DFT results

Pd₂In₂Sn (Pmmn, No. 59) / DFT-r2SCAN / K0: 100 GPa
Sc₄MgPt₅ (P4/mmm, No. 123) / DFT-r2SCAN / K0: 145 GPa
BaNb₂O₆ (Pbam, No. 55) / DFT-r2SCAN / K0: 128 GPa
CoTiTeO₆ (P3̄1c, No. 163) / r²SCAN+U / K0: 145 GPa
LaRuAl₄Si₂ (P4/mmm, No. 123) / DFT-r2SCAN / K0: 104 GPa
Co₃VSe₂S₂ (Cmm2, No. 35) / DFT-r2SCAN / K0: 41 GPa
Ba₂Cu₂AsP (P6̄m2, No. 187) / DFT-r2SCAN / K0: 60 GPa
Na2SrVO(PO4)2 (Pnma) / r²SCAN+U / K0: 88 GPa
CrV₅(PO₄)₆ (P1, No. 1) / r²SCAN+U / K0: 161 GPa
Bi₃Se₄Br (C2/m, No. 12) / r²SCAN+rVV10 / K0: 35 GPa
SnO (P212121) / DFT-r2SCAN / K0: 25 GPa; vs experiment: SnO (P4/nmm): bulk modulus 35 GPa
Ti₂Ni₃ (Cmcm, No. 63) / DFT-r2SCAN / K0: 181 GPa
Hf₃RhIrCuAl₃ (P6̄, No. 174) / DFT-r2SCAN / K0: 164 GPa
TlPO₃ (P2₁/c, No. 14) / DFT-r2SCAN / K0: 29 GPa
Ca₂Au₂Pb (P4/mbm, No. 127) / DFT-r2SCAN / K0: 55 GPa
ScRh4Zn8 (I4/mmm) / DFT-r2SCAN / K0: 130 GPa
VGe2 (Fddd) / DFT-r2SCAN / K0: 129 GPa
NaMg(SO₄)F (C2/c, No. 15) / DFT-r2SCAN / K0: 67 GPa
Ti₂Pd₃Pt₃ (P6₃/mmc, No. 194) / DFT-r2SCAN / K0: 229 GPa
Ag₂Zn₂Al (C2/c, No. 15) / DFT-r2SCAN / K0: 104 GPa
KSn₄(PO₄)₃ (R3c, No. 161) / DFT-r2SCAN / K0: 15 GPa
LaMgPd4Ga2 (R-3m) / DFT-r2SCAN / K0: 108 GPa
La₆OsCl₁₀ (P1̄, No. 2) / r²SCAN+rVV10 / K0: 26 GPa
Tutton's salt Cs₂Mg(SO₄)₂·6H₂O / DFT-r2SCAN / K0: 26 GPa